SiO2 layer on the 4H-SiC(11-20) surface, O atom (bonded to 2 Si at 1.64 to 1.65 Å with an angle of 144°; 2.4 Å from the defect's centre; 3.9 Å into the amorphous SiO2 from the interface) at an O vacancy (charge 0; 3.9 Å into the amorphous SiO2 from the interface) in a stack by r2SCAN ΔSCF on HSE06 geometries (remark: atoms' shifts narrowly missed their lab check; one small model of the interface) -> core-level O 1s binding-energy shift (relative to the same atom without the defect) -0.29 eV
polar orthorhombic HfO2 (space group Pca2_1) with 6.25% of the cations replaced by La and 6.25% by Nb, +2% biaxially strained (001) film, disorder represented by a single Hf28La2Nb2O64 SQS, concerted polarization flip along the tetragonal pathway by r2SCAN (remark: not checked against measurements; the tetragonal structure is distorted) -> energy of the reversed state relative to the start, with the dopants left in place -5.7 meV per formula unit, spontaneous polarization (half the charge switched along c) 39.0 μC/cm²
the reaction SiH3N(CH3)2* → SiH2N(CH3)2* + H* on Si-terminated NbSi2(10-12) precovered with 5.2 I per nm², 1.53 nm² cell by harmonic transition-state theory on r2SCAN+rVV10//rev-vdW-DF2 (remark: the same calculation in rev-vdW-DF2 missed its lab check on clean surfaces' barriers; the surface itself rearranges; the layer rearranges into a higher form than its reference, and a lower one may exist; any barrier to entering the layer is left out; no saddle, as the path falls straight to the products; may be too fast, as any rise to the separated fragments isn't counted) -> log10 of the reaction probability per collision from the gas (300 °C, if the layer doesn't block it) -0.4
regular Si-O bond near the interface of an orthorhombic HfO2(100) film on amorphous SiO2, 0.6 Å into the amorphous SiO2 from interface 1, total charge 0, reaction: Si-O + H2 → Si-H + H-O by HISS (remark: one path at one site in one model; may include a change elsewhere in the stack; not checked against measurements) -> energy of the initial state relative to the neutral site alone and H2 in the gas -0.04 eV, energy of the transition state relative to the neutral site alone and H2 in the gas 2.85 eV, energy of the final state relative to the neutral site alone and H2 in the gas 2.21 eV
amorphous In-Ga oxide (In:Ga = 2:1), O atom (bonded to 4 In at 2.11 to 2.26 Å), defect-free, quenched sample 8 by LAK on r2SCAN geometries (remark: such values missed their lab check; a learned potential made the glass) -> quadrupole coupling C_Q of ¹⁷O -2.30 MHz
α-cristobalite SiO2(101) with 4.9 single silanols per nm², band of the wag of CH2 bonded to two C (mixed with the C-C stretch of CH bonded to two C and Ru; bend of CH bonded to two C and Ru; one mode per cell) at the reacting site before the step O-Ru(EtCp)* + N2H4 → O-Ru(NHNH2)* + EtCpH (earlier: Ru(EtCp)(dmpd) binds at O-H and loses dmpd as Hdmpd; dmpd = 2,4-dimethylpentadienyl), 1.6 nm² cell by rev-vdW-DF2 (remark: such values missed their lab check in r2SCAN+rVV10) -> harmonic wavenumber 1293 cm-1
rhombohedral LaAlO3, vanadium substituting for Al by r2SCAN -> distance from the V atom to its nearest neighbour, O (charge +2) 1.87 Å, displacement of the V atom from the lattice site (charge +2) 0.01 Å, distance from the V atom to its nearest neighbour, O (charge +1) 1.88 Å, displacement of the V atom from the lattice site (charge +1) 0.00 Å, distance from the V atom to its nearest neighbour, O (charge 0) 1.97 Å, displacement of the V atom from the lattice site (charge 0) 0.00 Å
Re (space group P63/mmc), interstitial F, under 1 bar of F2, if no compound forms by PBEsol on rescaled r2SCAN geometries (remark: not checked against measurements) -> log10 of the solubility in F atoms per host atom (100 °C) -35.1, log10 of the solubility in F atoms per host atom (400 °C) -21.5, log10 of the solubility in F atoms per host atom (800 °C) -15.1
hydroxylated Y2O3 (bixbyite) (111), 3.1 bridging OH/nm^2, reaction O-H* + Y(EtCp)3 → O-Y(EtCp)2* + EtCpH (first ligand exchange), surface cell area 1.94 nm² by r2SCAN+rVV10 (remark: not checked against measurements) -> reaction energy (from the separated reactants to the separated products) -0.39 eV, reaction energy (from the separated reactants to the separated products, at the best site found) -0.95 eV, reaction energy (from the separated reactants to the adsorbed products, before desorption) -1.47 eV, desorption energy of the gaseous product 1.08 eV
W_Si at the Σ5 (310)[001] STGB in fluorite-type CoSi2, 1.12 at/nm² of solute by r2SCAN (remark: a lower structure may exist) -> shortest W-Si distance 2.43 Å, shortest W-Co distance 2.55 Å, Bader charge of the W solute 0.50 e, expansion normal to the boundary, relative to the clean one -0.04 Å
non-crystalline Ga-Zn oxide of metal composition Ga:Zn = 1:5, Ga atom (neighbours O at 1.82, 1.87 and 1.89 Å; H at 1.61 Å; nearest metal Ga at 2.75 Å; 1.61 Å from the defect) at an O vacancy holding one H (charge +1; as H on metal; the missing O was bonded to 1 Ga and 3 Zn; nearest metals Ga at 1.8 Å, Zn at 2.1 Å, Zn at 2.6 Å, Zn at 2.8 Å and Ga at 3.2 Å) by HSE06 on r2SCAN geometries (remark: such values missed their lab check; a learned potential made the glass) -> quadrupole coupling C_Q of ⁷¹Ga 18.6 MHz, field-gradient asymmetry η 0.21
reaction 5 MoOCl4(g) + 26 SiH3Cl(g) → Mo5Si3(s) + 5 SiCl4(g) + 13 SiCl2(g) + 5 SiO(g) + 39 H2(g) by r2SCAN+rVV10//rev-vdW-DF2 (remark: this method missed its lab check, putting depositions too far uphill) -> electronic reaction energy 13.41 eV, reaction free energy with each gas at 1 bar (200 °C) -6.13 eV, reaction free energy with each gas at 1 bar (300 °C) -9.76 eV, reaction free energy with each gas at 1 bar (400 °C) -13.42 eV
reaction Al(CH3)* → Al* + CH3* on Al/Rh-terminated RhAl(110) precovered with 5.9 Al(CH3) per nm², 1.01 nm² surface supercell by harmonic transition-state theory on RPBE//rev-vdW-DF2 (remark: the barrier may be too high, as the path starts above the reactants' lowest state; the saddle has no imaginary mode on a rigid slab) -> log10 of the forward rate constant in s⁻¹ (200 °C) -8.9, log10 of the forward rate constant in s⁻¹ (300 °C) -5.1, log10 of the forward rate constant in s⁻¹ (400 °C) -2.4
ReF6 + SiH2I2 → ReF5I + SiH2FI (gas-phase ligand exchange) by ωB97X-D3(BJ) -> reaction entropy at 298 K and 1 bar 10.3 J/(mol K), zero-point contribution to the reaction enthalpy 3.1 kJ/mol
AlN(10-10) slab with each top Al terminated by a single OH and each top N by a single H, surface O atom (bonded to Al, and to B of the adsorbate; 0.1 Å below the adsorbate-free surface's top heavy atom) beside intact adsorbed BCl3, at a coverage of 1.08/nm² by r2SCAN ΔSCF on r2SCAN+rVV10 geometries (remark: its lab check passed, but had no case like this; the surface is metastable, as it has a lower form; a bond of the surface opens) -> core-level O 1s binding energy (from the vacuum level of the adsorbate-free surface, calibrated to one measured line) 535.50 eV
non-crystalline InGaZnO4 formed by cooling at 270 kelvin per picosecond, In atom (with a share of the trapped electrons; neighbours O at 2.14, 2.20, 2.23 and 2.23 Å; nearest metal Zn at 2.58 Å; 1.97 Å from the defect) at an O vacancy with one H 3.0 Å away (charge -1; as H on metal; the missing O was bonded to 1 In, 1 Ga and 1 Zn; the metals nearest to the vacant site are Zn at 1.6 Å, In at 2.0 Å, Ga at 2.5 Å, Zn at 3.1 Å and Zn at 3.5 Å) by LAK ΔSCF on r2SCAN geometries (remark: not checked against measurements; a learned potential made the glass; it may ionize in a larger cell; metals trap two of the electrons, and in HSE06 such forms are almost never as stable as charge +1; includes a lasting rearrangement of the glass; without the cell's charged background, about 0.2 eV higher per unit of positive charge) -> core-level In 3d binding-energy shift (relative to its element's mean in the defect-free film) -0.78 eV
Mg/Hf co-doped rocksalt AlN with 12.5% Mg and 12.5% Hf on the cation sites, no applied stress, one SQS realization with cell contents Al36Mg6Hf6N48 by r2SCAN (remark: the same calculation in r2SCAN+rVV10 missed its lab check) -> energy relative to the wurtzite phase 259.4 meV per formula unit
Mo2N (space group I41/amd), Li migration by the interstitial mechanism by r2SCAN -> Bader charge of Li (at the transition state) 0.74 e, magnetic moment of Li (at the transition state) 0 μB, relaxation volume (at the transition state) 10.2 Å³, shortest Li-Mo distance (at the transition state) 2.24 Å, shortest Li-N distance (at the transition state) 2.74 Å
diamond cubic Si (space group Fd-3m), S on Si's site next to interstitial C, in its lowest form at each charge by r2SCAN -> lowest principal value of the elastic dipole (positive if it expands the crystal) (charge +1, Fermi level at the valence band top) -3.8 eV, middle principal value of the elastic dipole (positive if it expands the crystal) (charge +1, Fermi level at the valence band top) 0.7 eV, highest principal value of the elastic dipole (positive if it expands the crystal) (charge +1, Fermi level at the valence band top) 14.4 eV
Ru (space group P6_3/mmc), random distribution of Zr on the Ru sublattice, c = 12.0/100 per lattice site, no phonons, direction-averaged by PBEsol + Kubo-Greenwood -> residual resistivity 52.5 μΩ cm, residual resistivity per defect concentration 4.4 μΩ cm per % of sites
thermal ALD of Ni2Al3 on Al-terminated Ni2Al3(10-11) from Ni(iPr-dad)2, then Al(N(CH3)2)3, then H2, doses: 10 Pa for 2 s then 100 Pa for 10 s then 100 Pa for 10 s, with 5 s purges, iPr-dad: 1,4-diisopropyl-1,4-diazabutadiene by a mean-field microkinetic model on rev-vdW-DF2 (worse than guessing on published processes) (remark: this model missed its lab check; the precursor already loosens a ligand as it lands; the model has no sink for the precursor's carbon, so any that stays limits growth; no growth of Ni2Al3, with solid C favoured; that may be false, as this functional puts deposition too far uphill; not yet steady) -> net Al growth per cycle (200 °C) 0.00 atoms/nm², net Ni growth per cycle (200 °C) 0.00 atoms/nm²
perovskite SrZrO3 supercell of 8 formula units with 1 Zr replaced by In and another 1 by Nb, lowest-energy arrangement found, stress-free relaxation, SG P-1, pseudocubic axes chosen so a ≤ b ≤ c, single domain at 0 K with strain fixed by LDA (remark: the same calculation in r2SCAN+rVV10 missed its lab check) -> mean static permittivity 35.7, static permittivity along a 39.8, static permittivity along b 37.4, static permittivity along c 29.9
Si at the Σ19 (331)[1-10] symmetric tilt grain boundary in fcc Cu, one solute atom per 1.11 nm² by r2SCAN (remark: only its sign was checked against measurements) -> Rice-Wang change in the work of separation per solute atom (negative if embrittling) (solute at its most stable site on either fracture surface) -0.24 eV, change in the work of separation per area (solute at its most stable site on either fracture surface) -0.03 J/m²
monoclinic ZrO2, Ag substituting for Zr, overall spin moment 0 μB when the defect charge is +1, 1 μB when it is 0 by HISS (remark: the same atoms are lower as another defect; the spin is unsure; one charge is never the lowest (negative U); this method missed its lab check) -> transition level above valence band (+1/0) 2.17 eV, transition level below conduction band (+1/0) 3.97 eV
Si-N bond scission by aqueous HF in Si(NH2)2(OH)-NHSiH3 (a model cluster for Si3N4), explicit solvation by 4 further H2O, 1 mol dm⁻³ etchant, by an associative mechanism by PBE0-D3(BJ)/SMD//B3LYP-D4 (remark: this method missed its lab check; the change with temperature is unreliable; probably overstates the barrier, as another protonated group would leave first; ωB97M-V's Si-N barriers are far below those from measured etch rates) -> log10 of the Eyring rate per bond in s⁻¹ (80 °C, 1 mol/L of etchant) 5.2
pristine Ir(111), band of the rock of CH3 bonded to C (mixed with the wag of CH2 bonded to C and Ir; the 2nd highest in wavenumber of 3 such; 2 modes per cell) at the reacting site after the step ZnEt* → Zn* + Et* (earlier: ZnEt2 dissociates at its bond to Et), 1.0 nm² supercell by r2SCAN+rVV10 (remark: not checked against measurements; noisy force constants; the product may have lower forms) -> infrared intensity (per cell, field normal to the surface) 2.6 km/mol
Pd interstitial in a-Ru80P20, initially placed in the largest voids and relaxed, averaged over sites by r2SCAN (remark: a learned potential made the glass) -> Bader charge of Pd (at rest) -0.19 e, Bader volume of Pd (at rest) 14.2 Å³, magnetic moment of Pd (at rest) 0 μB, distance from Pd to its nearest atom (at rest) 2.34 Å
bare rutile GeO2(110), etch step *Ge + *OH + HBr(g) → *Ge-Br + H2O(g) (HBr turning OH into H2O; once the site has reacted with 1 HBr), 1.07 nm² cell by r2SCAN+rVV10 (remark: sensitive to the slab's thickness) -> calculated gap of the thin slab with its surface states (before the step) 2.15 eV, calculated gap of the thin slab with its surface states (at the transition state) 2.27 eV, calculated gap of the thin slab with its surface states (after the step, with any gaseous product gone) 1.74 eV
H interstitial near the amorphous Al2O3/amorphous Si3N4 interface, 3.8 Å from interface 2 in a-Si3N4, bonded to 1 N for q = +1 and to 1 Si for q = -1 by TASK (remark: one site in one model; shallow levels aren't counted; its depth differs with its charge) -> stable charge with the Fermi level at the VBM of amorphous Si3N4 1 e, stable charge with the Fermi level at the CBM of amorphous Si3N4 -1 e
silicon vacancy close to the Si(001)/Si4O5N2 interface, d_int = 3.4 Å (in Si, from interface #1) by HISS (remark: one site in one model; a nearby site is lower; a lower state of another sort isn't counted; a broken-symmetry spin state; the same calculation in HSE06 missed its lab check) -> transition level above valence band of Si (+1/0) 0.19 eV, transition level above valence band of Si (0/-1) 1.08 eV
individual Pt adatom on a bare (-111)-oriented monoclinic HfO2 substrate by r2SCAN+rVV10 (remark: this method missed its lab check on metal adatoms; the adatom is metastable, as it's lower once it enters or rearranges the surface) -> adsorption energy from the free atom (negative if bound) -3.188 eV
HfO2/Ge(001) interface with a nearby oxygen vacancy, 0.4 Å into the amorphous HfO2 from interface 1, the upper (001) face of Ge against HfO2, at a site bonded to 2 Ge + 1 Hf by HISS (remark: one site in one model; one charge is only metastable; includes a wider rearrangement of the stack; the carrier is trapped on other atoms nearby; the same calculation in HSE06 missed its lab check) -> transition level above valence band of Ge (+1/0) -0.26 eV